First-principles data

compound, symmetry, system, theory, remark, result, observed
tetragonal SnYZn2N, #123, -, vdW-DF3-opt1, -, average DOS within approximately ±0.2 eV of the Fermi level 0.161 states/eV per atom, -
orthorhombic Ni3YSi2, #65, -, DFT-PBEsol, without LO-TO splitting, maximum zone-center phonon frequency (no LO-TO splitting) 472 1/cm, -
rhombohedral ZnPb5S3Se3, #146, -, MACE-MPA-0 (machine-learned potential), -, formation enthalpy -0.4 eV atom⁻¹, -
tetragonal Ni2CaSi2N, #139, -, MS-PBEl, -, cell volume per atom 14 A^3/atom, -
trigonal Nb2YK2CsO8, #164, -, DFT (LDA), doubtful, hole eff. mass (directional harmonic avg.) 3.742 m0, -
cubic AgNaS, #216, -, HSEsol, -, calculated band gap E_g 1.3 eV, -
Sc2AlN3, C2/m, -, PET-OMAD-S (machine-learned potential), -, Voigt–Reuss–Hill shear modulus 159.4 GPa; Young's modulus (Voigt–Reuss–Hill average) 382.0 GPa; Poisson's ratio from the Hill-averaged bulk and shear moduli 0.198; longitudinal sound velocity v_l (polycrystalline) 9.940 km/s; shear sound speed (polycrystalline) 6.099 km/s; Debye temperature from elastic constants 922.3 K, -
hexagonal Cu3Au, #194, constrained to the PdCu3 lattice, HSEsol, -, calculated band gap E_g 0.0 eV, "unstrained Cu3Au (Fm-3m): band gap 0 eV (a metal, no gap)"
monoclinic Zr4Te4SSe3, #8, -, rVV10, -, D_calc 5.510 g/cm^3; average nearest-neighbor distance 2.745 Å; unit cell dimension a 13.46 Å; b lattice parameter 7.781 Å; cell length c 6.587 Å; mean bond length between the Zr site and its 6 nearest neighbours 2.815 Å, -
orthorhombic Ni2ZrSi2, #69, -, PBEsol+DMFT, -, highest long-lived on-site d-electron moment in the paramagnetic (PM) phase 0.060 μ_B; largest equal-time local magnetic moment of any d shell 0.966 μ_B; m*/m_band 1.140, -
Ga2TeS4, C2/m, -, r2SCAN+D3(BJ), -, cell volume per atom 23 A^3/atom, -
tetragonal AgCu5Si, #123, -, DFT-PBEsol, without LO-TO splitting, maximum zone-center phonon frequency (no LO-TO splitting) 365 1/cm, -
trigonal aluminum telluride (Al2Te3), #156, -, vdW-DF, -, calculated band gap E_g 0.8 eV, Al2Te3 (phase not stated): band gap 2.5 eV
trigonal MgCdSSe, #156, -, DFT (r2SCAN), without LO-TO splitting, maximum zone-center phonon frequency (no LO-TO splitting) 370 1/cm, -
cubic Ga2La6NO, #225, -, DFT-PBEsol, -, Voigt–Reuss–Hill shear modulus 41.77 GPa; Young's modulus (Voigt–Reuss–Hill average) 105.5 GPa; elastic stiffness constant C11 148.2 GPa; elastic stiffness constant C12 37.23 GPa; elastic stiffness constant C44 34.50 GPa; Poisson's ratio from the Hill-averaged bulk and shear moduli 0.263, -
Pd5Ni, P4/mmm, -, OFR2, -, average DOS within approximately ±0.2 eV of the Fermi level 1.466 states/eV per atom; DOS spin polarization near E_F -34.10 %; maximum site-projected spin moment 0.948 μ_B, -